Calculated properties

According to r²SCAN+rVV10//rev-vdW-DF2, Ir(CO)₂* on Ir(100) (remark: the same calculation in rev-vdW-DF2 missed its lab check) has a formation energy relative to Ir(s), CH₄(g), H₂O(g) and H₂(g) of 2.40 eV.
At the rev-vdW-DF2 level, atomic Al adsorbed on Rh(100) (remark: this method missed its lab check) shows a ΔEf (reference: Al(s)) of -1.77 eV.